Computed values

Crystal	Symmetry	Case	Theory	Result
TiGeO4	Pmmm	Cl substituting for O (next to 1 Ge and 2 Ti), 1 in 24	PBEsol+DMFT	largest lasting moment of a d shell in the paramagnet 0.600 μB; largest instantaneous moment of a d shell 1.298 μB
AuNi2Sb2Sn2(10-11) surface	R-3m, no. 166	film 7.3 angstroms in thickness	PBEsol+DMFT	largest lasting moment of a d shell in the paramagnet 0.049 μB; largest instantaneous moment of a d shell 0.955 μB; mass enhancement of the quasiparticles 1.113